At the r2SCAN meta-GGA level, magnesium aluminum germanide (Mg3Al4Ge2) (space group P-62m) shows a Bader partial charge averaged over Mg sites of 1.57 e, a Bader partial charge averaged over Al sites of 0.13 e and a Bader partial charge averaged over Ge sites of -2.62 e.

At the r²SCAN+rVV10 level, C15H15NO2 (space group P-1) shows a Bader partial charge averaged over C sites of 0.14 e, a Bader partial charge averaged over H sites of 0.11 e, a Bader partial charge averaged over O sites of -1.23 e and a Bader partial charge averaged over N sites of -1.37 e.

At the r2SCAN meta-GGA level, ScOF (space group Pbca) shows a Bader partial charge averaged over Sc sites of 2.15 e, a Bader partial charge averaged over O sites of -1.35 e and a Bader partial charge averaged over F sites of -0.80 e.

According to r2SCAN meta-GGA, Ti2Fe (space group Cmcm) has a Bader partial charge averaged over Ti sites of 0.81 e and a Bader partial charge averaged over Fe sites of -1.61 e.

At the r2SCAN meta-GGA level, Ba3Sb2O6 (space group C2/m) shows a Bader partial charge averaged over Ba sites of 1.57 e, a Bader partial charge averaged over Sb sites of 1.81 e and a Bader partial charge averaged over O sites of -1.39 e.

According to r2SCAN meta-GGA, CrAu3 intermetallic (space group I4/mmm) has a Bader partial charge averaged over Cr sites of 1.02 e and a Bader partial charge averaged over Au sites of -0.34 e.

According to r2SCAN meta-GGA, CaMg8Rh4 intermetallic (space group I4/mmm) has a Bader partial charge averaged over Ca sites of 1.32 e, a Bader partial charge averaged over Mg sites of 1.38 e and a Bader partial charge averaged over Rh sites of -3.09 e.

At the r2SCAN meta-GGA level, Rb3Gd(PO4)2 (space group P-3m1) shows a Bader partial charge averaged over Rb sites of 0.88 e, a Bader partial charge averaged over Gd sites of 2.27 e, a Bader partial charge averaged over P sites of 3.86 e and a Bader partial charge averaged over O sites of -1.58 e.